Computed values

According to PBEsol, with independent particles, orthorhombic ScRhSi in No. 62 (gap: HSE06, wavelength: 365, period: 100, width: 30, height: 150) has a film refractive index at 365 nm of 2.55 and a film k at 365 nm of 2.32.

According to r2SCAN+D4 with the gap of G0W0 from r2SCAN, with independent particles, rhombohedral CdSb2Se2S2 in No. 166 (gap: G0W0, wavelength: 365, period: 100, width: 30, height: 150) has a film refractive index at 365 nm of 4.15 and a film k at 365 nm of 2.72.